Simulation summary

At the r²SCAN with HSE06 band edges level, selenium on the nitrogen site (Se_N) in Hf2N2Se (#194) (at the allowed chemical potentials that minimize its formation energy) shows a formation energy with Fermi level in mid gap of 2.68 eV.
At the r²SCAN+rVV10 level, CaHAsO4·H2O (#60) shows an energy above hull of 5 meV/atom, a cohesive energy of 4.41 eV/atom and a density of 3.08 g/cm³. In the lab, it shows a density of 2.967 g/cm³ (haidingerite, 298 K).
At the r²SCAN+rVV10 level, the (0001) surface of sodium gadolinium selenide (NaGdSe2) (#166) (terminated by half a plane of Na, with Se beneath, from the bulk band edges) shows an ionization potential of 3.50 eV.
At the HSE06 hybrid DFT level, the complex formed by aluminum substituting for hafnium and lutetium substituting for hafnium (Al_Hf–Lu_Hf) in monoclinic HfO2 (#14) (remark: the host may rearrange around Al_Hf–Lu_Hf(+1); a lower state of Al_Hf–Lu_Hf(+1) may be missing; the host may rearrange around Al_Hf(+1)) shows a binding energy (positive if they attract) (Al_Hf(+1) + Lu_Hf(0) → Al_Hf–Lu_Hf(+1)) of 1.71 eV.